Relaxed structures from a DFT study of interstitial O near the interface of Al2O3 on Si(001)

They can include metastable forms and reference structures, such as a clean host or a free molecule. Learned potentials proposed many of the starting structures, and made any amorphous part.

A periodic cell (Al54H4O94Si104), relaxed in HSE06:
256
Lattice="10.8885 0 0 0 10.8885 0 0.0498 0.3116 31.9149" pbc="T T T"
O 9.746 1.671 0.017
O 1.439 4.241 0.054
O 4.032 7.079 0.134
Si 8.361 2.581 0.546
Si 0.218 5.294 0.519
Si 5.115 5.923 0.544
Si 6.001 10.427 0.518
Si 2.539 3.19 0.728
Si 3.02 8.248 0.673
Si 7.736 8.776 0.681
Si 10.716 0.45 0.754
Si 6.854 1.35 1.845
Si 1.366 6.968 1.798
Si 9.547 4.175 1.879
Si 6.792 6.988 1.866
Si 9.484 9.713 1.927
Si 1.417 1.583 2.03
Si 4.101 4.347 1.988
Si 4.272 9.683 1.981
Si 5.507 2.847 3.162
Si 8.195 5.601 3.175
Si 0.03 8.318 3.186
Si 2.837 0.165 3.254
Si 2.697 5.674 3.306
Si 8.191 0.159 3.366
Si 10.871 2.89 3.356
Si 5.512 8.288 3.372
Si 4.153 1.548 4.613
Si 6.848 4.226 4.553
Si 9.551 6.966 4.572
Si 1.411 9.681 4.563
Si 9.549 1.519 4.703
Si 1.375 4.274 4.656
Si 4.091 6.971 4.677
Si 6.858 9.659 4.708
Si 5.482 5.574 5.949
Si 0.064 0.138 5.969
Si 5.482 0.173 6.003
Si 2.762 2.89 5.969
Si 8.181 2.906 5.996
Si 0.015 5.633 5.987
Si 2.74 8.348 5.991
Si 8.232 8.299 6.009
Si 1.407 1.512 7.333
Si 4.127 4.239 7.327
Si 9.555 4.259 7.348
Si 6.84 6.934 7.334
Si 9.598 9.679 7.34
Si 6.843 1.533 7.366
Si 1.392 6.982 7.352
Si 4.106 9.696 7.351
Si 2.749 0.154 8.711
Si 8.233 0.157 8.692
Si 0.031 2.874 8.687
Si 5.47 2.897 8.702
Si 2.775 5.605 8.682
Si 8.203 5.604 8.714
Si 0.048 8.341 8.714
Si 5.481 8.317 8.686
Si 4.117 1.521 10.039
Si 1.404 4.241 10.03
Si 6.866 9.676 10.037
Si 9.571 1.516 10.086
Si 6.846 4.24 10.066
Si 4.135 6.951 10.066
Si 9.564 6.992 10.051
Si 1.391 9.689 10.094
Si 5.522 0.187 11.361
Si 2.744 2.859 11.387
Si 8.175 2.865 11.435
Si 0.045 5.623 11.364
Si 5.536 5.622 11.438
Si 2.76 8.306 11.416
Si 8.211 8.329 11.437
Si 0.028 0.152 11.473
Si 4.169 4.183 12.689
Si 9.542 4.297 12.699
Si 4.183 9.697 12.668
Si 1.403 1.529 12.809
Si 6.83 1.491 12.834
Si 1.383 6.942 12.775
Si 9.521 9.692 12.846
Si 6.904 6.973 12.851
Si 2.826 5.526 13.995
Si 10.838 2.946 14.052
Si 5.526 8.43 14.094
Si 2.86 11.006 14.056
Si 5.455 2.871 14.168
Si 8.277 5.574 14.216
Si 10.883 8.29 14.155
Si 8.147 0.151 14.269
Si 1.444 4.198 15.344
Si 4.157 6.97 15.252
Si 1.448 9.683 15.357
Si 9.499 1.654 15.513
Si 6.843 4.195 15.537
Si 4.097 1.487 15.559
Si 9.598 6.953 15.66
Si 6.757 9.693 15.71
Si 0.473 0.616 16.401
Si 2.157 2.301 16.573
Si 5.697 5.903 16.637
Si 2.685 8.144 16.602
Si 0.526 5.824 16.719
Si 7.964 2.715 17.044
Si 7.97 8.103 17
Si 5.582 0.443 17.1
O 1.572 7.036 17.136
O 6.85 6.914 17.275
O 6.957 1.385 17.512
H 0.157 0.323 17.828
H 4.917 5.354 17.762
O 3.602 8.71 17.792
O 2.191 2.375 18.239
O 0.458 5.054 18.159
O 8.523 8.755 18.359
O 8.326 3.314 18.476
O 5.179 0.397 18.745
Al 1.02 3.66 19.247
Al 1.614 0.886 19.287
O 1.511 10.064 19.286
Al 7.015 0.874 19.407
Al 3.737 8.268 19.45
O 8.775 0.582 19.577
O 5.426 7.596 19.638
O 0.33 2.071 19.667
O 2.452 4.687 19.65
Al 1.144 6.078 19.71
O 5.374 4.713 19.83
O 7.924 5.573 19.861
Al 8.647 9.593 19.907
O 2.245 7.494 19.993
Al 7.685 3.749 20.147
Al 6.267 6.132 20.063
O 10.694 7.24 20.052
O 6.602 2.297 20.311
Al 0.866 8.8 20.335
O 6.922 10.139 20.296
Al 4.408 0.235 20.434
O 0.142 4.754 20.489
O 2.854 1.07 20.571
Al 9.819 1.573 20.583
Al 3.882 4.441 20.6
Al 9.175 6.553 20.69
O 4.282 9.419 20.684
O 10.168 9.607 20.782
Al 6.017 8.726 20.951
O 8.114 8.059 21.062
O 9.1 3.093 21.177
O 4.134 3.041 21.659
O 6.158 6.578 21.808
O 5.27 0.728 21.904
O 10.614 0.873 21.978
O 3.451 5.526 22.024
Al 2.714 2.031 22.055
Al 5.871 2.494 22.064
O 6.958 4.034 22.059
Al 10.542 4.387 22.133
O 1.376 9.237 22.119
O 1.49 3.308 22.176
O 9.124 5.635 22.236
Al 10.594 9.983 22.493
O 6.226 9.133 22.712
Al 4.718 6.454 22.778
O 7.411 1.656 22.901
Al 8.226 8.399 22.852
Al 6.701 10.928 22.873
Al 8.359 3.116 22.963
Al 2.201 4.706 22.974
Al 7.282 5.547 23.094
O 0.747 5.647 23.05
O 10.018 8.298 23.195
O 8.384 10.184 23.174
O 4.013 7.935 23.273
Al 2.465 8.754 23.375
O 2.033 1.166 23.457
Al 0.259 1.643 23.494
O 10.121 3.103 23.462
O 7.668 7.129 23.934
O 5.343 2.711 23.974
O 5.524 5.539 24.012
Al 0.052 7.003 23.981
Al 5.027 9.192 24.227
O 10.664 10.895 24.245
O 8.03 4.334 24.308
O 2.99 4.064 24.389
O 3.296 9.898 24.484
O 5.813 10.829 24.489
O 1.51 7.883 24.589
Al 4.762 4.174 24.685
Al 9.058 10.465 24.812
Al 2.29 0.4 25.102
Al 5.149 1.413 25.107
O 10.3 6.159 25.375
O 1.052 2.087 25.57
Al 8.925 5.051 25.619
Al 7.383 7.651 25.617
O 5.705 8.289 25.62
O 8.502 9.026 25.642
O 3.492 1.597 25.688
Al 2.512 3.264 25.979
O 8.487 0.565 26.154
Al 1.98 8.399 26.261
O 7.731 6.081 26.414
O 1.539 10.198 26.385
O 4.422 4.263 26.461
O 5.881 1.982 26.611
O 1.913 4.946 26.563
O 0.331 1.8 26.788
O 3.484 7.449 26.774
O 9.929 4.255 26.856
Al 0.307 5.721 26.964
Al 3.446 5.721 27.141
Al 7.383 1.366 27.212
O 0.828 7.493 27.221
Al 8.23 9.751 27.322
Al 5.214 8.108 27.408
O 7.26 8.268 27.659
Al 0.365 10.992 27.667
Al 4.765 2.818 27.757
O 2.81 2.899 27.809
O 9.975 9.693 27.768
Al 9.841 2.825 27.917
O 8.054 2.699 28.055
Al 7.659 6.574 28.135
O 5.641 6.498 28.198
O 7.079 10.879 28.241
Al 10.626 8.164 28.449
O 4.726 9.415 28.378
O 9.485 6.847 28.455
O 10.276 1.251 28.737
O 0.603 5.238 28.722
O 4.427 1.321 28.83
O 5.705 3.751 28.95
O 3.386 5.24 28.901
O 1.754 10.944 28.895
Al 2.686 1.514 28.98
Al 1.949 4.181 28.977
Al 5.48 10.732 29.147
O 7.969 5.266 29.307
Al 5.097 5.365 29.428
Al 7.441 3.62 29.47
O 9.921 3.525 29.621
Al 9.853 5.386 29.583
O 1.594 2.652 29.889
O 0.423 8.644 29.902
Al 10.767 2.039 30.255
Al 1.349 9.958 30.357
O 5.729 10.89 30.861
O 7.59 3.139 31.113
O 5.56 5.576 31.051
O 0.479 0.439 31.157
O 10.29 5.991 31.152
H 8.215 8.709 31.219
O 2.625 9.538 31.399
H 3.373 2.85 31.557

A periodic cell (Al54H4O94Si104), relaxed in HSE06:
256
Lattice="10.8885 0 0 0 10.8885 0 0.0498 0.3116 31.9149" pbc="T T T"
O 1.451 4.255 0.065
O 4.021 7.098 0.124
Si 0.236 5.304 0.546
Si 6.008 10.434 0.516
Si 8.369 2.58 0.565
Si 5.103 5.942 0.551
Si 10.696 0.447 0.687
Si 2.551 3.197 0.726
Si 3.017 8.267 0.686
Si 7.733 8.772 0.677
Si 1.379 6.974 1.818
Si 6.864 1.344 1.858
Si 9.559 4.171 1.887
Si 6.792 6.988 1.869
Si 9.493 9.71 1.905
Si 1.415 1.562 1.982
Si 4.104 4.353 1.995
Si 4.287 9.686 1.988
Si 2.834 0.164 3.241
Si 5.511 2.847 3.163
Si 8.197 5.596 3.175
Si 0.03 8.322 3.187
Si 10.884 2.868 3.341
Si 2.705 5.673 3.32
Si 8.203 0.146 3.364
Si 5.518 8.286 3.379
Si 4.15 1.545 4.606
Si 6.851 4.222 4.556
Si 9.552 6.964 4.571
Si 1.414 9.681 4.561
Si 9.558 1.51 4.699
Si 1.379 4.259 4.652
Si 4.098 6.969 4.686
Si 6.868 9.652 4.712
Si 0.068 0.133 5.972
Si 5.483 0.168 5.997
Si 2.765 2.883 5.972
Si 8.186 2.899 5.993
Si 0.016 5.622 5.981
Si 5.487 5.569 5.955
Si 2.741 8.346 5.992
Si 8.236 8.29 6.016
Si 1.41 1.506 7.337
Si 4.129 4.233 7.329
Si 9.556 4.252 7.347
Si 6.843 6.927 7.341
Si 1.393 6.973 7.348
Si 9.602 9.672 7.343
Si 6.844 1.526 7.362
Si 4.109 9.692 7.35
Si 2.751 0.146 8.714
Si 8.233 0.15 8.691
Si 0.031 2.867 8.689
Si 5.473 2.889 8.704
Si 2.774 5.597 8.682
Si 8.205 5.594 8.718
Si 0.05 8.33 8.716
Si 5.481 8.311 8.688
Si 4.118 1.514 10.041
Si 1.403 4.234 10.03
Si 6.866 9.669 10.038
Si 9.57 1.508 10.087
Si 6.847 4.231 10.071
Si 4.134 6.943 10.067
Si 9.565 6.984 10.055
Si 1.392 9.678 10.096
Si 5.522 0.178 11.362
Si 2.741 2.85 11.387
Si 8.176 2.856 11.44
Si 0.044 5.614 11.368
Si 5.533 5.613 11.44
Si 2.76 8.294 11.42
Si 8.209 8.321 11.438
Si 0.026 0.142 11.475
Si 4.161 4.176 12.691
Si 9.543 4.287 12.706
Si 4.184 9.686 12.669
Si 1.401 1.519 12.81
Si 6.828 1.482 12.836
Si 1.381 6.93 12.782
Si 9.517 9.682 12.849
Si 6.902 6.964 12.853
Si 2.821 5.513 14.006
Si 10.839 2.936 14.061
Si 5.526 8.419 14.099
Si 2.856 10.992 14.053
Si 5.446 2.861 14.164
Si 8.274 5.566 14.221
Si 10.877 8.277 14.159
Si 8.145 0.142 14.274
Si 4.152 6.963 15.256
Si 1.443 4.182 15.362
Si 1.441 9.674 15.355
Si 9.495 1.646 15.52
Si 6.832 4.188 15.53
Si 4.093 1.472 15.555
Si 9.595 6.942 15.672
Si 6.757 9.681 15.716
Si 0.464 0.6 16.409
Si 2.158 2.276 16.582
Si 5.694 5.897 16.639
Si 2.676 8.136 16.604
Si 0.521 5.811 16.735
Si 7.945 2.71 17.039
Si 7.969 8.097 17.015
Si 5.574 0.429 17.099
O 1.568 7.024 17.138
O 6.849 6.906 17.279
O 6.949 1.372 17.509
H 0.149 0.286 17.829
H 4.916 5.348 17.765
O 3.589 8.707 17.794
O 2.217 2.341 18.247
O 0.45 5.045 18.181
O 8.517 8.745 18.38
O 8.28 3.325 18.468
O 5.169 0.386 18.741
Al 1.052 3.637 19.235
Al 1.609 0.864 19.311
O 1.501 10.043 19.295
Al 7.008 0.872 19.406
Al 3.725 8.264 19.452
O 8.769 0.587 19.586
O 0.32 2.064 19.628
O 2.487 4.668 19.614
O 5.416 7.594 19.626
Al 1.153 6.053 19.731
O 5.406 4.685 19.833
O 7.916 5.591 19.849
Al 8.642 9.61 19.922
Al 6.258 6.136 20.044
O 2.24 7.478 20
Al 7.632 3.76 20.136
O 10.691 7.21 20.074
O 6.576 2.284 20.313
O 6.907 10.143 20.302
Al 4.41 0.22 20.434
Al 0.858 8.783 20.353
O 0.228 4.697 20.528
O 2.851 1.041 20.59
Al 9.819 1.598 20.576
Al 3.897 4.407 20.584
Al 9.136 6.594 20.684
O 4.278 9.406 20.688
O 10.164 9.602 20.8
Al 6.013 8.713 20.96
O 9.068 3.112 21.145
O 8.096 8.08 21.075
O 4.125 3.019 21.657
O 6.145 6.587 21.792
O 5.239 0.723 21.923
O 10.659 0.909 21.949
O 6.938 4.042 22.05
O 3.435 5.488 22.001
Al 2.763 1.945 22.117
Al 5.858 2.489 22.064
Al 10.48 4.414 22.128
O 1.383 9.224 22.125
O 9.101 5.664 22.22
O 1.496 3.184 22.302
Al 10.624 10.026 22.5
O 6.211 9.136 22.717
Al 4.695 6.429 22.752
O 7.391 1.658 22.89
Al 8.331 3.12 22.946
Al 8.247 8.414 22.868
Al 6.683 10.926 22.879
Al 2.19 4.662 22.966
O 0.736 5.614 23.031
Al 7.258 5.565 23.088
O 10.031 8.302 23.202
O 8.361 10.194 23.179
O 4.017 7.91 23.253
O 10.076 3.133 23.417
Al 2.476 8.728 23.374
O 2.065 1.078 23.515
Al 0.336 1.739 23.456
O 7.675 7.143 23.946
O 5.336 2.722 23.969
O 5.526 5.547 23.994
Al 0.055 6.983 23.957
Al 5.037 9.177 24.217
O 10.646 10.926 24.191
O 7.993 4.344 24.298
O 3.012 4.124 24.406
O 3.335 9.855 24.473
O 5.814 10.834 24.503
O 1.54 7.803 24.571
Al 4.775 4.189 24.691
Al 9.061 10.521 24.796
Al 5.134 1.423 25.099
Al 2.326 0.287 25.173
O 10.3 6.117 25.346
O 0.833 2.495 25.549
Al 8.887 5.072 25.593
Al 7.404 7.69 25.633
O 5.714 8.294 25.625
O 8.531 9.072 25.647
O 3.48 1.619 25.677
Al 2.468 3.264 25.939
O 1.04 1.203 26.131
O 8.52 0.621 26.166
Al 1.997 8.245 26.264
O 7.742 6.114 26.43
O 4.466 4.289 26.473
O 1.655 9.957 26.452
O 5.89 2.006 26.596
O 1.914 4.95 26.577
O 3.519 7.4 26.777
O 9.847 4.26 26.862
Al 0.291 5.675 26.939
Al 3.454 5.69 27.127
Al 7.376 1.38 27.216
O 0.787 7.413 27.216
Al 8.268 9.78 27.323
Al 5.228 8.119 27.408
Al 0.492 10.979 27.548
O 7.283 8.299 27.642
Al 4.762 2.843 27.733
O 2.803 2.922 27.794
O 10.019 9.763 27.802
Al 9.68 3.005 28.049
O 7.964 2.676 28.191
O 5.677 6.537 28.245
Al 7.652 6.603 28.16
O 7.097 10.886 28.239
O 10.548 1.517 28.416
Al 10.641 8.181 28.438
O 4.739 9.418 28.389
O 9.447 6.916 28.551
O 0.533 5.179 28.704
O 4.45 1.339 28.807
Al 1.943 4.197 28.946
O 3.355 5.285 28.898
O 1.786 10.973 28.883
Al 2.713 1.543 28.966
O 5.631 3.791 28.979
Al 5.493 10.743 29.142
O 7.972 5.252 29.302
Al 5.051 5.418 29.443
Al 7.322 3.658 29.559
Al 9.829 5.436 29.639
O 9.885 3.539 29.737
O 1.649 2.686 29.914
O 0.52 8.613 29.864
Al 10.837 2.063 30.178
Al 1.38 9.966 30.32
O 5.735 10.912 30.859
O 0.411 0.443 31.05
O 5.556 5.594 31.058
O 7.527 3.18 31.185
O 10.309 6.034 31.187
H 8.203 8.7 31.212
O 2.599 9.597 31.449
H 3.409 2.877 31.562
O 9.774 1.978 31.901

A periodic cell (Al54H4O94Si104, charge -2), relaxed in HSE06:
256
Lattice="10.8885 0 0 0 10.8885 0 0.0498 0.3116 31.9149" pbc="T T T"
O 9.763 1.665 0.02
O 1.452 4.229 0.108
O 4.016 7.1 0.125
Si 6.049 10.439 0.424
Si 8.387 2.567 0.517
Si 5.084 5.925 0.525
Si 0.241 5.287 0.553
Si 10.711 0.424 0.676
Si 2.566 3.176 0.738
Si 3.035 8.282 0.705
Si 7.75 8.756 0.658
Si 6.873 1.341 1.819
Si 1.386 6.974 1.807
Si 6.79 6.975 1.843
Si 9.555 4.159 1.88
Si 9.498 9.7 1.902
Si 1.426 1.538 1.982
Si 4.102 4.353 2.004
Si 4.34 9.698 1.961
Si 5.52 2.838 3.146
Si 2.86 0.15 3.227
Si 8.197 5.59 3.162
Si 0.035 8.313 3.183
Si 8.202 0.146 3.344
Si 10.888 2.854 3.33
Si 2.703 5.676 3.321
Si 5.542 8.289 3.363
Si 6.854 4.217 4.545
Si 1.426 9.675 4.55
Si 4.158 1.541 4.598
Si 1.377 4.253 4.645
Si 9.553 6.957 4.565
Si 9.559 1.504 4.689
Si 4.106 6.978 4.672
Si 6.88 9.652 4.707
Si 5.488 5.569 5.943
Si 0.073 0.128 5.96
Si 5.488 0.164 5.992
Si 2.769 2.88 5.964
Si 8.188 2.895 5.985
Si 0.014 5.615 5.978
Si 2.746 8.343 5.989
Si 8.243 8.289 6.013
Si 1.41 1.503 7.331
Si 4.13 4.234 7.322
Si 9.552 4.249 7.347
Si 6.843 6.926 7.334
Si 1.393 6.97 7.344
Si 4.109 9.692 7.349
Si 9.609 9.671 7.341
Si 6.846 1.525 7.359
Si 2.749 0.146 8.714
Si 8.235 0.149 8.689
Si 0.028 2.863 8.686
Si 5.473 2.89 8.7
Si 2.774 5.595 8.68
Si 8.2 5.594 8.718
Si 0.052 8.329 8.716
Si 5.478 8.307 8.685
Si 4.114 1.518 10.039
Si 1.398 4.232 10.027
Si 6.863 9.669 10.033
Si 9.568 1.508 10.092
Si 6.84 4.233 10.077
Si 4.13 6.943 10.069
Si 9.56 6.985 10.055
Si 1.392 9.678 10.101
Si 5.516 0.177 11.358
Si 2.733 2.852 11.388
Si 8.174 2.861 11.446
Si 0.04 5.614 11.367
Si 2.756 8.291 11.429
Si 8.201 8.324 11.438
Si 0.024 0.141 11.482
Si 5.522 5.614 11.451
Si 4.138 4.182 12.703
Si 9.543 4.294 12.714
Si 4.18 9.688 12.674
Si 1.398 1.522 12.818
Si 6.818 1.482 12.832
Si 1.372 6.926 12.789
Si 6.894 6.97 12.858
Si 9.511 9.681 12.854
Si 2.796 5.512 14.036
Si 10.839 2.942 14.072
Si 5.518 8.424 14.11
Si 2.851 10.992 14.064
Si 5.428 2.856 14.157
Si 8.272 5.579 14.225
Si 10.864 8.268 14.167
Si 8.141 0.151 14.272
Si 4.13 6.977 15.269
Si 1.421 4.18 15.411
Si 1.421 9.675 15.354
Si 9.48 1.663 15.52
Si 6.818 4.191 15.5
Si 4.085 1.473 15.567
Si 9.589 6.946 15.701
Si 6.76 9.695 15.718
Si 0.432 0.593 16.413
Si 2.14 2.261 16.608
Si 5.686 5.893 16.62
Si 2.638 8.136 16.624
Si 0.483 5.79 16.815
Si 7.93 2.751 17.041
Si 7.96 8.115 17.039
Si 5.599 0.445 17.101
O 1.542 7.009 17.131
O 6.86 6.9 17.201
O 6.96 1.398 17.489
H 4.932 5.312 17.743
H 0.1 0.242 17.816
O 3.534 8.733 17.801
O 2.207 2.317 18.251
O 0.369 5.048 18.262
O 8.264 3.426 18.426
O 8.472 8.771 18.409
O 5.198 0.361 18.719
Al 1.006 3.64 19.323
O 1.438 10.043 19.304
Al 1.613 0.855 19.359
Al 7.006 0.908 19.444
O 5.469 7.671 19.482
Al 3.745 8.245 19.452
O 8.754 0.611 19.616
O 0.32 2.041 19.643
O 2.449 4.667 19.599
O 5.23 4.816 19.748
O 7.865 5.673 19.854
Al 1.145 6.043 19.862
Al 6.181 6.173 20.034
O 2.232 7.482 20.002
Al 8.597 9.642 19.977
O 6.556 2.378 20.221
Al 7.684 3.82 20.205
O 10.666 7.189 20.155
Al 0.829 8.794 20.404
O 6.863 10.186 20.365
Al 4.456 11.054 20.428
O 2.919 1.025 20.533
Al 9.812 1.618 20.638
Al 3.831 4.449 20.622
O 0.321 4.667 20.702
Al 9.065 6.666 20.747
O 4.277 9.362 20.718
O 10.126 9.601 20.825
O 9.158 3.203 21.016
Al 6.018 8.644 21.02
O 8.042 8.133 21.127
O 4.137 3.059 21.653
O 5.942 6.795 21.711
O 5.202 0.777 21.903
O 6.81 4.196 21.928
O 10.672 0.901 21.977
Al 5.907 2.588 21.988
Al 2.914 1.836 22.124
Al 10.199 4.315 22.138
O 3.304 5.506 22.05
O 8.997 5.692 22.245
O 1.33 9.194 22.154
O 1.567 2.986 22.446
Al 10.544 10.032 22.558
O 7.375 1.702 22.672
Al 4.588 6.485 22.761
O 6.236 9.154 22.78
Al 6.672 10.954 22.869
Al 2.072 4.584 22.997
Al 8.183 8.478 22.96
O 0.594 5.492 23.149
Al 7.271 5.489 23.117
O 9.973 8.27 23.206
O 8.394 10.261 23.23
O 3.96 8.001 23.303
O 2.263 0.77 23.367
Al 0.472 1.725 23.492
O 10.015 3.02 23.474
Al 2.398 8.807 23.461
Al 8.302 2.657 23.818
O 5.489 5.568 23.937
O 5.405 2.757 23.992
Al 10.898 6.969 23.976
O 7.645 7.132 23.995
O 10.708 10.9 24.214
Al 4.995 9.178 24.318
O 3.003 4.125 24.423
O 7.956 4.322 24.421
O 5.699 10.843 24.455
O 1.459 7.824 24.6
Al 4.76 4.21 24.686
O 3.192 9.693 24.87
Al 9.084 10.77 24.928
Al 2.194 0.445 25.15
Al 5.175 1.451 25.123
O 8.103 1.481 25.136
O 1.114 2.043 25.287
O 10.262 6.212 25.439
O 3.524 1.584 25.706
Al 8.898 5.114 25.666
Al 7.43 7.747 25.686
O 5.73 8.299 25.697
O 8.429 9.241 25.689
Al 2.372 3.152 25.854
Al 2.033 8.476 26.208
O 1.356 10.233 26.43
O 4.515 4.331 26.475
O 7.744 6.14 26.475
O 5.959 1.999 26.607
O 1.877 4.899 26.576
O 9.353 0.367 26.748
O 9.925 4.249 26.849
O 3.515 7.422 26.795
Al 7.63 1.38 26.902
Al 0.321 5.756 26.975
Al 3.415 5.688 27.064
O 0.906 7.5 27.259
Al 5.204 8.087 27.444
Al 8.398 9.722 27.472
Al 0.107 10.885 27.578
Al 4.793 2.816 27.669
O 2.761 2.858 27.723
O 7.384 8.275 27.744
Al 9.776 2.98 28.019
O 7.133 10.93 28.018
O 8.075 2.622 28.098
Al 7.7 6.586 28.203
O 5.732 6.548 28.304
O 10.013 9.537 28.277
O 10.787 1.596 28.411
O 4.782 9.416 28.414
O 9.568 6.79 28.548
O 0.596 5.158 28.735
Al 10.814 8.022 28.651
O 4.45 1.326 28.755
O 3.393 5.239 28.842
Al 2.702 1.453 28.882
O 5.677 3.742 28.944
Al 1.998 4.137 28.857
O 1.783 10.879 28.909
Al 5.582 10.796 29.004
O 8.009 5.191 29.306
Al 5.081 5.361 29.4
Al 7.374 3.57 29.459
Al 9.872 5.344 29.642
O 9.944 3.484 29.742
O 1.77 2.669 29.937
O 0.763 8.394 30.072
Al 0.083 2.061 30.171
Al 1.442 9.911 30.336
O 5.865 10.934 30.759
O 0.409 0.405 31.048
O 7.569 3.116 31.116
O 5.508 5.543 31.051
O 10.289 5.976 31.204
H 8.256 8.666 31.212
O 2.638 9.698 31.549
H 3.449 2.856 31.604
